{"formula": "monoclinic AlScLa₂S₆", "sg": "P2₁/c", "xc": "DFT (r2SCAN)", "G-modulus [GPa]": 38.9, "Young's modulus (Y) [GPa]": 101, "transverse contraction ratio": 0.30, "calculated density [g/cm^3]": 4.14, "bulk modulus of elasticity [GPa]": 82.8, "Ranganathan–Ostoja-Starzewski anisotropy index": 0.30}
{"formula": "rhombohedral In₄AuBiSe₈", "sg": "R3m", "xc": "r2SCAN+rVV10", "G-modulus [GPa]": 13.7, "Young's modulus (Y) [GPa]": 38.4, "transverse contraction ratio": 0.40, "calculated density [g/cm^3]": 6.59, "bulk modulus of elasticity [GPa]": 63.0, "Ranganathan–Ostoja-Starzewski anisotropy index": 2.3}
{"formula": "hexagonal Ga₃Au₂PdMg₃", "sg": "P6̄2m", "xc": "DFT (r2SCAN)", "G-modulus [GPa]": 34.5, "Young's modulus (Y) [GPa]": 91.8, "transverse contraction ratio": 0.33, "calculated density [g/cm^3]": 8.43, "bulk modulus of elasticity [GPa]": 83.9, "Ranganathan–Ostoja-Starzewski anisotropy index": 0.95}
{"formula": "monoclinic Y₈C₃O₂", "sg": "C2/m", "xc": "DFT (r2SCAN)", "G-modulus [GPa]": 54.0, "Young's modulus (Y) [GPa]": 134, "transverse contraction ratio": 0.24, "calculated density [g/cm^3]": 5.03, "bulk modulus of elasticity [GPa]": 84.7, "Ranganathan–Ostoja-Starzewski anisotropy index": 0.48}
{"formula": "orthorhombic Cs₂Se₃", "sg": "Cmc2₁", "xc": "r2SCAN+rVV10", "G-modulus [GPa]": 7.6, "Young's modulus (Y) [GPa]": 19.4, "transverse contraction ratio": 0.28, "calculated density [g/cm^3]": 4.51, "bulk modulus of elasticity [GPa]": 14.4, "Ranganathan–Ostoja-Starzewski anisotropy index": 0.43}
{"formula": "cubic Sn₁₂YbNa₁₀", "sg": "I4̄3m", "xc": "DFT (r2SCAN)", "G-modulus [GPa]": 12.3, "Young's modulus (Y) [GPa]": 31.5, "transverse contraction ratio": 0.28, "calculated density [g/cm^3]": 4.33, "bulk modulus of elasticity [GPa]": 23.8, "Ranganathan–Ostoja-Starzewski anisotropy index": 0.61}
{"formula": "tetragonal MgY₂LaN", "sg": "P4/mmm", "xc": "DFT (r2SCAN)", "G-modulus [GPa]": 45.2, "Young's modulus (Y) [GPa]": 111, "transverse contraction ratio": 0.23, "calculated density [g/cm^3]": 4.76, "bulk modulus of elasticity [GPa]": 68.3, "Ranganathan–Ostoja-Starzewski anisotropy index": 0.15}
{"formula": "trigonal NbFe₂Sr₃O₉", "sg": "P3̄m1", "xc": "r2SCAN+U", "G-modulus [GPa]": 88.0, "Young's modulus (Y) [GPa]": 225, "transverse contraction ratio": 0.28, "calculated density [g/cm^3]": 5.55, "bulk modulus of elasticity [GPa]": 169, "Ranganathan–Ostoja-Starzewski anisotropy index": 0.19}